According to r²SCAN, MgSn4Te5 (I4/m, #87) has an enthalpy of formation of -0.39 eV/atom.